According to DFT-r2SCAN, a (100)-oriented surface of orthorhombic Sr₂CuF₆ (space group Cmce) (terminated by a half layer of Cu, with 2 F beneath) has a surface energy per unit area of 0.49 J m-2.
According to DFT-r2SCAN, a (100)-oriented surface of tetragonal Sr₄ZnIn₃ (space group P4/mmm) (terminated by a half layer of Sr, with ZnIn₃ beneath) has a surface energy per unit area of 0.83 J m-2.
According to DFT-r2SCAN, a (110)-oriented surface of cubic Nb₆RuPd (space group Pm3̄) (terminated by a half layer of Nb, with 2 Nb and RuPd beneath) has a surface energy per unit area of 2.77 J m-2.
At the DFT-r2SCAN level, a (100)-oriented surface of orthorhombic Gd₂OSe₂ (space group Pnma) (Se-terminated, with Gd beneath) shows a surface energy per unit area of 0.47 J m-2.
At the DFT-r2SCAN level, a (101̄2)-oriented surface of hexagonal ErZnAl (space group P6₃/mmc) (ZnAl-terminated, with 2 Er beneath) shows a surface energy per unit area of 1.18 J m-2.
According to DFT-r2SCAN, a (001)-oriented surface of orthorhombic YNiSi (space group Pnma) (Y-terminated, with NiSi beneath) has a surface energy per unit area of 1.83 J m-2.
At the DFT-r2SCAN level, the (110) surface of Mg3SbN (space group Pm-3m) (ending in half a plane of Mg over MgSbN) shows a surface energy per unit area of 1.08 J m-2.
According to r2SCAN+rVV10, a (001)-oriented surface of tetragonal KSn₂Br₅ (space group I4/mcm) (terminated by a half layer of K, with 2 Br beneath) has a surface energy per unit area of 0.23 J m-2.
According to DFT-r2SCAN, the (10-10) surface of GdNiP (space group P63/mmc) (ending in half a plane of Gd over NiP) has a surface energy per unit area of 1.87 J m-2.
According to DFT-r2SCAN, a (210)-oriented surface of tetragonal BaTiO₃ (terminated by a half layer of BaO, with TiO₂ beneath) has a surface energy per unit area of 1.02 J m-2.
At the DFT-r2SCAN level, a (0001)-oriented surface of hexagonal Hf₅Si₃ (space group P6₃/mcm) (terminated by a half layer of Hf, with Hf₃Si₃ beneath) shows a surface energy per unit area of 2.05 J m-2.
At the r2SCAN+rVV10 level, a (11̄0)-oriented surface of triclinic C₁₈H₂₀N₄NiO₆ (space group P1̄) (terminated by H (out of H₂O), with H, a half layer of C, C, H (out of CH), C, H, C (out of CH), H, a half layer of C, CO, H, HO (out of H₂O) and N beneath) shows a surface energy per unit area of 0.19 J m-2.
At the DFT-r2SCAN level, a (001)-oriented surface of gittinsite (CaZrSi₂O₇) (terminated by a half layer of O, with Si beneath) shows a surface energy per unit area of 1.83 J m-2.
According to DFT-r2SCAN, a (100)-oriented surface of cubic CmPt₂ (space group Fd3̄m) (terminated by a half layer of Cm, with 2 Pt beneath) has a surface energy per unit area of 1.51 J m-2.
According to r2SCAN+rVV10, a (101̄0)-oriented surface of hexagonal EuAuSb (space group P6₃/mmc) (terminated by a half layer of Eu, with AuSb beneath) has a surface energy per unit area of 1.11 J m-2.
According to DFT-r2SCAN, a (001)-oriented surface of tetragonal VMnAs (space group P4/nmm) (Mn-terminated, with As beneath) has a surface energy per unit area of 0.93 J m-2.
At the DFT-r2SCAN level, a (100)-oriented surface of orthorhombic LiNdTi₂O₆ (space group Pmc2₁) (terminated by a half layer of LiO, with O beneath) shows a surface energy per unit area of 1.24 J m-2.
According to DFT-r2SCAN, a (010)-oriented surface of monoclinic PdAu₂F₈ (space group P2₁/c) (F-terminated, with Au beneath) has a surface energy per unit area of 0.34 J m-2.
According to DFT-r2SCAN, a (111)-oriented surface of double perovskite La₂MgRhO₆ (terminated by 4 O, with O beneath) has a surface energy per unit area of 1.37 J m-2.
At the DFT-r2SCAN level, the (0001) surface of LaScNi2Ga2 (space group P-3m1) (ending in half a plane of La over NiGa) shows a surface energy per unit area of 1.21 J m-2.
According to r2SCAN+rVV10, a (010)-oriented surface of triclinic KC₆O₃NH₂Cl₂ (space group P1̄) (O-terminated, with H beneath) has a surface energy per unit area of 0.14 J m-2.
At the DFT-r2SCAN level, a (110)-oriented surface of tetragonal Sr₂CoN₂ (space group I4/mmm) (Sr₂CoN₂-terminated, with Sr₂CoN₂ beneath) shows a surface energy per unit area of 0.63 J m-2.
At the r2SCAN+rVV10 level, a (101)-oriented surface of monoclinic SbPO₄ (space group P2₁/m) (O-terminated, with O and P beneath) shows a surface energy per unit area of 0.75 J m-2.
According to r2SCAN+rVV10, the (100) surface of C14H20CoCuN4O12 (space group P-1) (ending in O over H and HO) has a surface energy per unit area of 0.29 J m-2.
At the DFT-r2SCAN level, a (100)-oriented surface of monoclinic Au₂InGa (space group P2₁/m) (terminated by 2 Au, with In beneath) shows a surface energy per unit area of 0.62 J m-2.
According to r2SCAN+rVV10, a (101̄1)-oriented surface of trigonal SrZn₂Sb₂ (space group P3̄m1) (Zn-terminated, with Sb beneath) has a surface energy per unit area of 0.46 J m-2.
At the r2SCAN+rVV10 level, the (102) surface of CaMnBi2 (space group P4/nmm) (ending in MnBi over Ca) shows a surface energy per unit area of 0.60 J m-2.
At the DFT-r2SCAN level, a (102)-oriented surface of monoclinic Pb₂As₃O₆Br (space group P2₁/m) (Pb-terminated, with O beneath) shows a surface energy per unit area of 0.33 J m-2.
At the r2SCAN+rVV10 level, a (101̄)-oriented surface of monoclinic TaS₄ (space group C2/c) (S-terminated, with 2 S and S beneath) shows a surface energy per unit area of 0.18 J m-2.
According to DFT-r2SCAN, the (102) surface of ScZrIn2 (space group P4/mmm) (ending in ScZrIn2 over ScZrIn2) has a surface energy per unit area of 1.21 J m-2.
According to DFT-r2SCAN, the (10-10) surface of TiTa2AlC2 (space group P63/mmc) (ending in 0.5 Al (out of TiAl) over Ta (out of TaC), C (out of TaC), TiAl0.5 (out of TiAl) and TaC) has a surface energy per unit area of 2.25 J m-2.
According to r2SCAN+rVV10, a (0001)-oriented surface of rhombohedral Y₄Se₂S (space group R3̄m) (Y-terminated, with Se beneath) has a surface energy per unit area of 1.28 J m-2.